First-principles data

At the PBEsol ΔSCF on HSE06 geometries level, a Hf atom (bonded to 6 O at 2.02 to 2.16 Å; 2.3 Å from the defect's centre; 6.5 Å into the orthorhombic Hf0.5Zr0.5O2 from the interface) at an O vacancy (charge +2; 5.9 Å into the orthorhombic Hf0.5Zr0.5O2 from the interface) in a stack of (100)-oriented orthorhombic Hf0.5Zr0.5O2 on amorphous SiO2 (remark: atoms' shifts narrowly missed their lab check; one small model of the interface; the alloy is an ordered stand-in; the frozen core made Hf's shifts 21% too large in test molecules) shows a Hf 4f binding energy shift with respect to the same atom without the defect of 0.25 eV, an initial-state component of the Hf 4f CLS vs. the same atom in the defect-free cell of 0.27 eV and a final-state (screening) contribution to the Hf 4f binding energy shift relative to the same atom in the defect-free structure of -0.02 eV.
At the RPBE//rev-vdW-DF2 level, MoCl5 on B/Mo(321) at an B precoverage of 16.2 atoms/nm² (1.11 nm² cell) (remark: the same calculation in rev-vdW-DF2 missed its lab check on clean surfaces; it may split as it lands; an adsorbed state may be short-lived; the search may have missed a lower arrangement of the layer; the clean surface was searched harder than the layer) shows a change in E_ads with respect to the pristine surface (positive = less strongly bound) of 2.75 eV.
According to HSE06, O_i in the interfacial region of Si4O5N2 on Si(001) (5.4 Å into the Si from interface 1, bonded to 2 Si at charge 0) (remark: one site in one model) has a total spin moment in charge state 0 of 0.00 Bohr magnetons, a minimum bond length at the O atom (O–Si bond), charge state 0 of 1.620 angstrom and an IAO charge of the O atom, charge state 0 of -0.91 e.
According to HSE06 ΔSCF on r2SCAN+rVV10 geometries, a surface O atom (bonded to H and 2 La; accepting an H bond from O, donating an H bond to O; 0.4 Å below the adsorbate-free surface's top heavy atom) beside the adsorbed product of the step OH* + H2O2 → OOH* + H2O on hydroxyl-terminated hexagonal La2O3(0001) with a surface OH density of 10.0 nm⁻² (coverage 0.83 per nm²) (remark: its lab check passed, but had no case like this; one of several forms of this termination; the surface is metastable, as it has a lower form; the product may have lower forms; a little less sure, as it converged slowly) has an O 1s binding energy (referenced to the vacuum level of the adsorbate-free surface, calibrated to one measured line) of 534.37 eV.
At the HISS level, an interstitial boron atom in quartz (silicon dioxide) (space group P3_221) (net spin 0 μB at charge -1 and 1 μB at charge -2, in a metastable form at charge -2) (remark: such values missed their lab check) shows a vertical optical ionization energy, electron to the conduction band, initial charge state -2 of 1.95 eV and an E_em for hole capture at q = -2 (vertical, if radiative) of 7.02 eV.
According to LAK on r2SCAN geometries, InGaZnO4 (space group R3m) doped with 1.4×10²¹ cm⁻³ Re on 11.1% of the Ga sites (crystal with Ga and Zn in separate layers, periodic array of neutral dopants, at the undoped r2SCAN lattice, site symmetry m, no spin-orbit coupling) (remark: not checked against measurements; another form is close in energy, and other methods may prefer it; one dopant per cell can't show mixed charge states) has a no. of free carriers per dopant (host conduction or valence band) of 0.00.
At the r2SCAN+rVV10 level, orthorhombic Pca2₁ Hf0.5Zr0.5O2 ((101) film at -3% biaxial strain, one quasi-random Hf16Zr16O64 cell, uniform polarization reversal with oxygen crossing the cation planes, through Pbcm) (remark: not checked against measurements) shows an energy barrier for polarization reversal of 110.6 meV per formula unit, a P_s along c (ΔP/2) of 64.9 μC/cm² and a P_s (⊥ film plane) of 48.1 μC/cm².
According to HSE06 ΔSCF, a Si atom (bonded to 1 O at 1.67 Å, 2 Si at 2.36 to 2.37 Å and 1 Hf at 2.79 Å; 1.3 Å from the defect's centre; 0.4 Å into the Si from the interface) at an O vacancy (charge 0; 0.4 Å into the amorphous HfSiO4 from the interface) in a stack of HfSiO4 film on the Si(001) substrate (remark: atoms' shifts narrowly missed their lab check; one small model of the interface; the frozen core made Si's shifts 12% too large in test molecules) has a Si 2p binding energy shift with respect to the same atom without the defect of -1.04 eV.
According to PBEsol, H interstitial at the 1/2⟨111⟩ edge dislocation in tantalum metal (Ta) (space group Im-3m) (Burgers vector 1/2⟨111⟩, line along ⟨112⟩, glide plane (110), one defect per 8.0 Å of line) has a nearest-neighbor distance of H at the dislocation core of 1.97 angstrom, a Löwdin atomic charge of H at the dislocation core of -0.12 e, a distance of the lowest-energy site from the dislocation core centre of 2.4 angstrom and an excess Voronoi volume of its most stable site in the clean dislocation core of 5.8 %.
According to RPBE ΔSCF on r2SCAN+rVV10 geometries, a Br atom (in Br2Si; bonded to Si; one of 2 alike) of reacted SiBr4 (split into Br2Si (on Co and Si) and 2 × Br (on Co and Si)) on clean Si-Co-Si trilayer-terminated CoSi2(111) (coverage 0.91 per nm²) (remark: its lab check passed, but had no case like this; other products may be lower) has a Br 3d5/2 core-level binding energy relative to E_F (calibrated against one experimental peak) of 68.95 eV.
According to r2SCAN, substitutional Ni on the Sc site at the Σ5 (310)[001] symmetric tilt grain boundary in L1₂-ordered Al3Sc (substituting for Sc 1.9 Å from the boundary plane, one solute atom per 1.06 nm²) (remark: not checked against measurements) has a ΔE_seg from a substitutional site in bulk Al3Sc (negative = attractive) of -0.44 eV.
At the r2SCAN on r2SCAN+rVV10 geometries level, a surface Ti atom (bonded to 7 Si, and to F and C of the adsorbate; level with the adsorbate-free surface's top heavy atom; one of 2 alike) beside intact adsorbed CF2 on clean C54-TiSi2(001) slab (coverage 0.64 per nm²) (remark: the thin slab distorts; the surface is metastable, as it has a lower form; at best metastable, as a reacted form is lower) shows a Bader atomic charge q(Ti) in the electronic ground state of 1.27 e and a final-state partial charge on Ti from Bader analysis, including the charge of the core hole of 0.87 e.
According to LC-ωPBE-D3(BJ)/SMD//B3LYP-D4, OH⁻-induced splitting of WO2(OH)-OWO2OH (WO3 model cluster) at its W–O bond under aqueous conditions (2 further explicit waters, etchant at 1 mol/L, hydrolysis) (remark: this method missed its lab check; includes the metal's uptake of water; the metal may hold too few waters; forms with a further bridge, which can be much lower, were left out) has a reactant-complex free energy at 25 °C, referenced to the free reactants of -123.2 kJ mol⁻¹.
According to r2SCAN, the 13 O atoms (those within 4 Å of the defect) at an O vacancy (charge 0; the missing O was bonded to 4 In; nearest metals In at 1.8 Å, In at 1.9 Å, In at 2.3 Å, In at 2.8 Å and Zn at 3.8 Å) in amorphous indium gallium zinc oxide with an atomic ratio of In:Ga:Zn = 3:1:1 (remark: not checked against measurements; a learned potential made the glass; the structure isn't a minimum in HSE06; includes a lasting rearrangement of the glass) has an initial-state contribution to the mean oxygen 1s binding-energy shift from the same atoms in the absence of the defect of -0.04 eV.
According to PBEsol on r2SCAN geometries, calcium on the hafnium site in hafnium monocarbide (HfC) (space group Fm-3m) (remark: not checked against measurements) has a dissolution energy of Ca with elemental bulk Ca and Hf as reference states of 4.53 eV.
At the LAK on r2SCAN geometries level, an O atom (bonded to 2 In and 1 Ga; to 3 In and 1 Ga without the defect; 3.48 Å from the defect) at an O vacancy holding one H (charge -1; as H on metal; the missing O was bonded to 4 In; nearest metals In at 1.8 Å, In at 2.1 Å, In at 2.5 Å, In at 2.5 Å and Ga at 3.4 Å) in amorphous indium gallium zinc oxide with an atomic ratio of In:Ga:Zn = 4:1:1 (remark: such values missed their lab check; a learned potential made the glass; it may ionize in a larger cell; metals trap two of the electrons, and in HSE06 such forms are almost never as stable as charge +1) shows a NQCC C_Q for ¹⁷O of 3.62 MHz.
According to B3LYP-D4/C-PCM, the aqueous cleavage of the Si-H bond of SiH3-H by F⁻ with NH4⁺ (3 further explicit waters, etchant at 1 mol/L, its parts already together, associative path) (remark: this method missed its lab check) has a free energy difference at 25 °C between the two points that fix the ωB97M-V barrier (upper minus lower) of 102.3 kJ mol⁻¹.
At the r2SCAN level, an O atom (bonded to 2 Ga and 1 Zn; 3.67 Å from the defect) at interstitial H (charge +1; as a hydroxyl; nearest metals Zn at 2.4 Å, Ga at 2.5 Å, Ga at 2.8 Å, Ga at 2.8 Å and Ga at 2.9 Å) in amorphous Ga-Zn oxide (Ga:Zn = 2:1) (remark: not checked against measurements; a learned potential made the glass; includes a lasting rearrangement of the glass; without the cell's charged background, about 0.2 eV higher per unit of positive charge; with the core hole its sign may differ) shows an initial-state O 1s core-level binding energy shift relative to the O average in the defect-free film of -0.56 eV and an initial-state ΔBE(O 1s) vs. the same atom without the defect of -0.27 eV.
According to ωB97M-V/C-PCM//B3LYP-D4, the reaction in which HF cleaves the Hf–N bond of Hf(OH)3-NH2, a model fragment of an oxidised hafnium nitride surface, in an aqueous medium (3 further explicit waters, etchant at 1 mol/L, a path on which the metal first binds the new group) (remark: this method missed its lab check; the change with temperature is unreliable; the metal has fewer neighbors than in many solids, so may react far more easily than its film; the metal may hold too few waters; ωB97M-V's barriers on metals are below measured ones) has a base-10 logarithm of the per-bond Eyring rate in s⁻¹ at 80 °C and an etchant concentration of 1 mol L⁻¹ of 4.4.
According to PBEsol, grain-boundary diffusion of B in the fcc Ir Σ5 (001) twist boundary (remark: the same calculation in r2SCAN missed its lab check) has a Q along [-130] (formation + migration) of 1.85 eV.
At the rev-vdW-DF2 level, SiHI2 adsorbed on silicon-terminated Mo3Si(110) after deposition of 8.9 at./nm² of silicon (1.35 nm² cell) (remark: this method missed its lab check on clean surfaces; an adsorbed state may be short-lived) shows a formation energy relative to HI(g), SiH4(g) and H2(g) of -2.53 eV and a change in E_ads with respect to the pristine surface (positive = less strongly bound) of 0.80 eV.
At the DD-PBE0 on HSE06 geometries level, ruthenium on the aluminum site in alpha-aluminium oxide (charge +1, spin 1, about C1 symmetry) shows a N↑ − N↓ summed over all Al atoms of 0.02 electrons, a N↑ − N↓ summed over all O atoms of 0.38 electrons and a N↑ − N↓ summed over all Ru atoms of 1.60 electrons.
According to HSE06, Na on Sc's site in cubic Sc2O3 (space group Ia-3) (on the 8a site with 6 O neighbours at a mean 2.12 Å) (remark: a charge may not be stable; the carriers may be the host's own; the host's gap may be too narrow) has a (+/2+) CTL above the VBM of 0.59 eV, a (+/2+) CTL below the CBM of 5.12 eV, a (0/+) CTL above the VBM of 0.61 eV and a (0/+) CTL below the CBM of 5.10 eV.
According to LAK on r2SCAN geometries, an O atom (bonded to 1 In and 3 Zn; to 1 In and 2 Zn without the defect; 3.93 Å from the defect) at interstitial H (charge +1; as a hydroxyl; nearest metals Zn at 2.2 Å, In at 2.5 Å, Zn at 2.5 Å, In at 2.5 Å and In at 2.6 Å) in amorphous indium gallium zinc oxide with an atomic ratio of In:Ga:Zn = 5:1:6 (remark: such values missed their lab check; a learned potential made the glass) has a NQCC C_Q for ¹⁷O of -3.01 MHz.